Simulation summary

| crystal | case | functional | zero-point correction to the adsorption energy before reaction [eV] | zero-point correction to the reaction energy (from the separated reactants to the separated products) [eV] |
|---|---|---|---|---|
| Si(111), with one H on each top Si atom | etch step (*Si)GeBr3 + Br2(g) → *SiBr + GeBr4(g) (Br2 breaking the last Ge-Si back bond), 1.15 nm² cell | r2SCAN+rVV10 | 0.01 | 0.02 |